Calculated properties

Formula, Space group, Case, Theory, Remark, Result
CdAs2, P21/c, "(001) surface, 8.2 Å film", DFT (LDA), -, valence band maximum below the vacuum level 4.68 eV
ZrRuFeSn, F-43m, "neutral vacant Sn site, periodic cell with 32 atoms", MS0, doubtful, net spin magnetic moment per cell 4 Bohr magnetons; largest on-site spin moment 1.904 Bohr magnetons
TaNi₅(100) surface, C2/m, film 3.8 angstroms in thickness, DFT-PBEsol, -, DOS near EF (about ±0.2 eV) 1.524 states/eV per atom
TiRu₂Pt₂Al₃(110) surface, P4mm, film 6.5 angstroms in thickness, DFT-PBEsol, -, DOS near EF (about ±0.2 eV) 0.445 states/eV per atom
HfIn₁₅Bi₁₆, I-4m2, -, DFT-PBEsol, -, DOS near EF (about ±0.4 eV) 0.396 states/eV per atom
AuCu₂Sn₃, P6₃/mmc, "Sb substitutional on Sn (next to 3 Au and 3 Cu), 1 of 18 replaced", optB88-vdW, -, DOS near EF (about ±0.4 eV) 0.328 states/eV per atom
Y₅Ir₃, P6₃/mcm, "Ca substitutional on Y (14-fold site), 1 of 20 replaced", MVS, -, DOS near EF (about ±0.4 eV) 0.657 states/eV per atom
ZnTiN2, Pna21, "(010) surface, 6.5 Å film", r²SCAN+rVV10, -, specific surface energy 2.00 J m-2
ZnSiPAs, I2₁2₁2₁, -, DFT (r2SCAN), -, a 5.471 Å; b-axis length 5.510 Å; c-axis lattice parameter 10.69 Å
In2PSb, Cm, "(010) surface, 6.6 Å film", HISS+SOC, doubtful: it includes the strain energy of another functional's geometry, specific surface energy 0.60 J m-2
YPd₃Se₄, Pm-3n, "neutral vacant Se site, periodic cell with 32 atoms", DFT (r2SCAN), -, mean outward relaxation of the nearest neighbours around the defect -0.112 Å; largest displacement magnitude among host-lattice atoms 0.177 Å
LaOsGe₃(100) surface, I4mm, film 13.2 angstroms in thickness, WC, doubtful: it includes the strain energy of another functional's geometry, specific surface energy 1.33 J m-2